First-principles data

crystal & system & functional & remark & segregation energy relative to the equivalent site in bulk Al$_{3}$Sc (negative if bound), most stable site [eV] \\
\hline
Cl substituting for Al at the Σ3 (112)[1-10] symmetric tilt grain boundary of L1₂ Al3Sc & 0.61 solute atoms per nm² & DFT (r2SCAN) & not checked against measurements & -1.52 \\